Simulation summary

compound  symmetry  case  method  energy above the competing phase assemblage with the Perdew-Burke-Ernzerhof functional [meV/atom]
tetragonal Yb3Ga4Al5  P4/mmm, no. 123  compare: mixture  PBE against the same mixture  14
rhombohedral PmSmN2  R-3m, no. 166  compare: mixture  PBE against the same mixture  1
beta-Cu2P2O7  C2/m, no. 12  compare: mixture  PBE against the same mixture  -6
orthorhombic Ca(ClO4)2  Fddd, no. 70  compare: mixture  PBE against the same mixture  175